{"formula": "initially bare TiN(100) with 5.6 O_N substitutions per nm²", "case": "recoil ejection of TiO from the surface, kick away from the surface along its normal, on TiO as a whole incl. bridging ligands, 3 Ti-N, 1 Ti-O and 4 O-Ti anchoring bonds, Ti 0.27 Å below the topmost atom, 0.71 nm² cell, 0 K", "xc": "r2SCAN", "average Ti-N bond length to the surface before the kick [Å]": 2.04, "d(Ti–O) for the bond to the surface before the kick [Å]": 2.20, "average O-Ti bond length to the surface before the kick [Å]": 2.21, "length of the group's internal Ti-O bond before the kick [Å]": 2.20, "total Bader charge of the group before recoil [e]": 0.25, "QTAIM charge of the kicked Ti atom prior to the kick [e]": 1.68}